DFT results

formula; case; functional; remark; result
V_O–H complex near the o-Hf0.5Zr0.5O2(100)/a-SiO2 interface; 5.7 Å into the a-SiO2 from interface 1; HSE; "one site in one model; this method missed its lab check"; "thermodynamic transition level (+1/0) with respect to the valence band maximum of orthorhombic Hf0.5Zr0.5O2 4.20 eV; thermodynamic transition level (0/-1) with respect to the valence band maximum of orthorhombic Hf0.5Zr0.5O2 5.17 eV"
an O vacancy near the interface of orthorhombic Hf0.5Zr0.5O2(100) on amorphous Al2O3; 2.3 Å into the amorphous Al2O3 from interface 1, at a site bonded to 3 Al; HSE; "one site in one model; a metastable level; this method missed its lab check"; "thermodynamic transition level (+1/0) with respect to the valence band maximum of orthorhombic Hf0.5Zr0.5O2 3.58 eV; (+1/0) CTL below the CBM of orthorhombic Hf0.5Zr0.5O2 1.99 eV; thermodynamic transition level ε(+1/0) relative to the valence band maximum of amorphous Al2O3 3.17 eV; Ec − E(+1/0), amorphous Al2O3 2.27 eV"